First-principles data

With r2SCAN+rVV10, we obtain for initially unpassivated 4H-SiC(11-20) with 7.5 nm⁻² adsorbed S (simulation cell with a 1.07 nm² cross-section parallel to the surface) (remark: from a provisional projection) a mean ICOHP of the intact back bonds to Si before the modification (surface C bonded to 1 S of the added atoms) of -8.61 eV and a mean ICOHP of the intact back bonds to Si after the modification (surface C bonded to 1 S of the added atoms) of -6.60 eV. Calculations on silicon (111) surface, initially bare with a (2×2) adatom and rest-atom structure, with 15.6 × 10¹⁴ Br atoms/cm² adsorbed (simulation cell with a 1.53 nm² cross-section parallel to the surface) with r2SCAN+rVV10 (remark: a rebuilt layer, which a real surface needn't reach; from a provisional projection) yield a mean ICOHP of the intact back bonds to Si before the modification (surface Si bonded to 1 Br of the added atoms) of -5.27 eV and a mean ICOHP of the intact back bonds to Si after the modification (surface Si bonded to 1 Br of the added atoms) of -5.55 eV.